First-principles data

We ran r2SCAN+rVV10 on a Pca2_1 ZrO2 (011) slab in vacuum (8 cation layers) (polar axis c, with 1 × (Cl⁻ added on the positive face and H⁺ added on the negative face) per 38 Å² cell) (remark: not checked against measurements) and found that its in-plane surface stress τ in the direction of the 5.27 Å cell vector (positive in tension) is -0.11 N/m, its surface stress perpendicular to the 5.27 Å cell edge (tensile positive) is 3.71 N/m and its absolute shear surface stress along the 5.27 Å lattice vector is 0.08 N/m. When a substrate-free Hf0.5Zr0.5O2 film 7 cation layers thick, cut parallel to the (110) plane of the monoclinic P21/c crystal (Hf and Zr in alternate planes, bare) is calculated with r2SCAN+rVV10 (remark: not checked against measurements), the in-plane surface stress τ in the direction of the 5.27 Å cell vector (positive in tension) is -0.59 N/m, the surface stress perpendicular to the 5.27 Å cell edge (tensile positive) is 4.26 N/m and the absolute shear surface stress along the 5.27 Å lattice vector is 0.12 N/m.